Calculated properties

Task: estimate the r2SCAN meta-GGA result for the Co-decorated Σ19 (331)[1-10] symmetric tilt GB in face-centred cubic Cu (0.9 solute atoms/nm²) (remark: this method missed its lab check; the solute's site lies off the boundary plane).
Answer: segregation energy from its most stable site in bulk Cu (negative if bound) (most stable site) 0.00 eV

Q: What does RPBE give for migration of indium in the plane of the coincidence interface between Cu(111) and the N-terminated (111) face of TiN (4:3 lattice match, 30° rotation, strains of -2.4% and -2.4% in TiN) (remark: the same calculation in r2SCAN missed its lab check; an idealized interface)?
A: The segregation energy from its most stable site in bulk Cu (negative if bound) is -0.16 eV.